Calculated properties

At the DD-RSH-CAM level, Hf on Al's site in GaAl7N8 [Cm] (an ordered alloy, on the 4b site with 4 N neighbours at a mean 1.89 Å) (remark: a lower state may be missing; this method missed its lab check on levels) shows an E_ZPL (hole capture, initial charge 0) of 5.34 eV, a relaxation energy for hole capture in charge state 0 of 1.10 eV, a mean phonon energy E_ph for capture of a hole by the 0 charge state of 74 meV, a lower bound on the electron–phonon coupling strength (Huang–Rhys S) for hole capture at defect charge 0 of 14.9, a classical barrier ΔE_b for non-radiative hole capture in the 0 charge state of 4.08 eV and a free-to-bound emission peak (radiative hole capture, initial q = 0) of 4.24 eV.
At the PBEsol on r2SCAN geometries level, Li replacing Cu at the peak of the γ-surface path for a 1/2[1-10] displacement on (110) in copper [Fm-3m, cubic] (remark: not checked against measurements) shows a ΔE_seg (site adjacent to the fault plane, nearest position, negative = segregation favored) of -0.167 eV.
At the a mean-field microkinetic model on r2SCAN+rVV10//rev-vdW-DF2 (worse than guessing on published processes) level, the thermal ALD cycle MoOF4 / purge / H2 / purge for Mo on Mo(110) (doses: 10 Pa for 2 s then 100 Pa for 10 s, with 5 s purges) (remark: this model missed its lab check; saturation is unsure, as dense layers rebuild the surface; no growth of Mo; that may be false, as this functional puts deposition too far uphill) shows a net Mo GPC at 100 °C of 0.00 atoms/nm², a net Mo GPC at 200 °C of 0.00 atoms/nm² and a net Mo GPC at 300 °C of 0.040 atoms/nm².
According to transition-state theory on rev-vdW-DF2//r2SCAN+rVV10, HfI4 adsorbed on a full inhibitor layer of acetylacetone (enol) (bound by Hacac + NH2* → C5H7O2* + NH3; 3.4 per nm²), less one molecule per cell, on a-Si3N4 with an areal density of 4.3 per nm² for NH2 and 4.3 per nm² for NH (simulation cell cross-section 1.16 nm²) (remark: not checked against measurements; one patch of a glass that a learned potential made; the slab has a lower form; with estimated vibrations) has an Arrhenius E_a for molecular desorption at 250 °C of 1.39 eV, a log10 of the rate constant for non-dissociative desorption in s⁻¹ at 150 °C of 1.6, a log10 of the rate constant for non-dissociative desorption in s⁻¹ at 250 °C of 4.8 and a log10 of the rate constant for non-dissociative desorption in s⁻¹ at 350 °C of 7.0.
According to DD-PBE0 on HSE06 geometries, Al on Hf's site in HfZrO4 [Pc] (polar orthorhombic phase, Hf and Zr in alternate (001) planes, charge +1, spin 1, about C1 symmetry, nucleus: Zr with 7 O at 2.04 to 2.29 Å, 3.8 Å from the atom with the most spin) (remark: a lower, rearranged state exists; the isotropic part lacks core polarization) has an axial hyperfine parameter b of ⁹¹Zr (defined by A∥ = a + 2b) of -0.20 MHz.
At the RPBE level, a single Al adatom on Pd(111) (remark: the same calculation in r2SCAN+rVV10 missed its lab check on barriers; the slab's magnetism may be an artefact) shows an adatom migration barrier for hopping in the most favourable direction of 0.154 eV.
At the RPBE on PBEsol geometries level, interstitial boron atom at the 1/2⟨111⟩ screw dislocation in tungsten [Im-3m, cubic] (1/2⟨111⟩ dislocation, line along ⟨111⟩, one defect every 8.2 Å along the dislocation) (remark: the same calculation in r2SCAN missed its lab check) shows a defect–dislocation binding energy, positive for attraction of 1.99 eV.
According to HSE06 on r2SCAN+rVV10 geometries, a 5-layer stack of H-MoTe2 in AbA BcB AbA BcB AbA stacking (sites labeled bottom to top, uppercase for anions and lowercase for cations) (remark: not checked against measurements) has a CB edge position (0.60 of the way from the zone centre to K) vs. top vacuum level of -3.775 eV, a share of the CBM partial charge density in layer 1 from the bottom of 9 %, a share of the CBM partial charge density in layer 2 from the bottom of 22 %, a share of the CBM partial charge density in layer 3 from the bottom of 38 %, a share of the CBM partial charge density in layer 4 from the bottom of 22 % and a share of the CBM partial charge density in layer 5 from the bottom of 9 %.